DFT results

Task: estimate the r2SCAN with semicore states result for a Zn atom (bonded to 5 O at 1.99 to 2.19 Å) (the higher in coupling of 2 such) in amorphous InGaZnO₄ with a low mass density of 5.24 g cm⁻³ (melt-quench model no. 5, without defects) (remark: such values missed their lab check; a learned potential made the glass).
Answer: ⁶⁷Zn quadrupole coupling C_Q (eQV_zz/h) 19.9 MHz

Q: What does transition-state theory on HSE06-D3(BJ)//r2SCAN+rVV10 with a ωB97M-V cluster correction give for the etch step (*O)Si(OH)3 + HF(g) → *OH + SiF(OH)3(g) (HF breaking the last Si-O back bond; once the site has reacted with 2 H2O) on α-cristobalite SiO₂(101) at a single-silanol coverage of 4.9 groups/nm² (cell area 1.63 nm²) (remark: r2SCAN+rVV10 missed its lab check on barriers)?
A: The log10 of the reaction rate per free site in s⁻¹ from the gas phase at 1 Torr and 250 °C is -6.9, the log10 of the reaction rate per free site in s⁻¹ from the gas phase at 1 Torr and 600 °C is -3.4, the log base 10 of the per-second reaction rate constant of the adsorbed species at 25 °C is -14.0, the log base 10 of the per-second reaction rate constant of the adsorbed species at 250 °C is -2.8 and the log base 10 of the per-second reaction rate constant of the adsorbed species at 600 °C is 3.2.